Computed values

According to r2SCAN meta-GGA, SrMgIn3 (space group #22) has a N(E) within ~0.4 eV of EF of 0.255 states/eV per atom, a Hill shear modulus of 28.82 GPa, a Hill-averaged Young's modulus of 70.43 GPa, a Poisson's ratio from the Hill-averaged bulk and shear moduli of 0.222, a longitudinal acoustic velocity (polycrystalline average) of 3.856 km/s and a transverse sound velocity vt of the polycrystalline aggregate of 2.305 km/s.

At the r2SCAN meta-GGA level, a neutral Sc-on-Cu antisite defect (Sc_Cu) in ScNi4Cu (space group #216) (24-atom cell) shows a N(E) within ~0.4 eV of EF of 0.797 states/eV per atom.

At the MVS level, Fe substituting for Cr in β-Cr2N (space group P-31m) (5.56% Fe) shows a N(E) within ~0.4 eV of EF of 0.986 states/eV per atom, a spin polarization near EF of 1.15 %, a net spin magnetic moment per cell of 6.206 μ_B and a highest spin magnetic moment among all atomic sites of 2.678 μ_B.

At the r2SCAN meta-GGA level, W7MoN8 (space group #3) shows a N(E) within ~0.4 eV of EF of 0.499 states/eV per atom.

According to DFT-LDA, a neutral vacant Si site (Va_Si) (next to 3 Ge and 1 Sn) in Sn2SiGe2 (space group #1) (30-atom cell) has a N(E) within ~0.4 eV of EF of 0.182 states/eV per atom.

At the HSE12 level, Al substituting for Pt (next to 1 Au, 10 Pt and 1 Sn) in Pt4AuSn (space group P21/m) (1 in 16) shows a N(E) within ~0.4 eV of EF of 0.279 states/eV per atom.

At the optB88-vdW level, Nb4MoCN4 (space group P3m1) shows a N(E) within ~0.4 eV of EF of 0.194 states/eV per atom.

According to v2-sregTM, a neutral vacant Hf site (Va_Hf) in HfZrN2 (space group #59) (32-atom cell) has a N(E) within ~0.4 eV of EF of 0.275 states/eV per atom.

According to N12, a neutral La interstitial (La_i) in LaY3As4 (space group #65) (32-atom cell) has a N(E) within ~0.4 eV of EF of 0.259 states/eV per atom.

At the r2SCAN meta-GGA level, Co2ZnSi (space group Cmmm) shows a N(E) within ~0.4 eV of EF of 0.479 states/eV per atom, a Hill shear modulus of 89.93 GPa, a Hill-averaged Young's modulus of 235.7 GPa, a Poisson's ratio from the Hill-averaged bulk and shear moduli of 0.310, a longitudinal acoustic velocity (polycrystalline average) of 6.348 km/s and a transverse sound velocity vt of the polycrystalline aggregate of 3.329 km/s.

At the r2SCAN meta-GGA level, a neutral vanadium-on-Ag antisite defect in SrAgVTe3 (space group #11) (24-atom cell) shows a N(E) within ~0.4 eV of EF of 0.443 states/eV per atom, a spin polarization near EF of 88.80 %, a net spin magnetic moment per cell of 12 μ_B and a highest spin magnetic moment among all atomic sites of 2.562 μ_B.

At the DFT (PBEsol) level, a neutral Pt-on-Ni antisite defect (Pt_Ni) in Pt2NiCu5 (space group #55) (32-atom cell) shows a N(E) within ~0.4 eV of EF of 0.743 states/eV per atom.

According to DFT (PBEsol), P replacing N (P_N) in Hf6NO (space group #148) (1 in 4) has a N(E) within ~0.4 eV of EF of 0.519 states/eV per atom.

At the rVV10 level, Cr replacing Mo (Cr_Mo) (next to 3 S and 3 Se) in TaMoS3Se (space group #1) (1 in 4) shows a N(E) within ~0.4 eV of EF of 0.475 states/eV per atom, a spin polarization near EF of -12.01 %, a net spin magnetic moment per cell of 1.277 μ_B and a highest spin magnetic moment among all atomic sites of 1.448 μ_B.

According to r2SCAN meta-GGA, a neutral vacant Pd site (Va_Pd) (site 2 of 3) in Fe4PtPd3 (space group #51) (32-atom cell) has a N(E) within ~0.4 eV of EF of 0.697 states/eV per atom, a spin polarization near EF of -63.29 %, a net spin magnetic moment per cell of 55.56 μ_B and a highest spin magnetic moment among all atomic sites of 3.316 μ_B.

At the r2SCAN meta-GGA level, V substituting for Cu in CuO (space group P42/mmc) (1 in 16) (remark: doubtful: the cells may be in different spin or electronic states, so their differences needn't come from the stated change) shows a N(E) within ~0.4 eV of EF of 0.219 states/eV per atom.